When KLiBeTe2 in P3m1 is calculated with DFT (PBEsol), the Debye temperature from elastic wave velocities is 220.8 K.
We ran r2SCAN meta-GGA on Rb2AuAgTe2 in C2/m (remark: without LO-TO splitting) and found that its highest phonon wavenumber at q = 0 (without LO–TO splitting) is 217 cm^-1.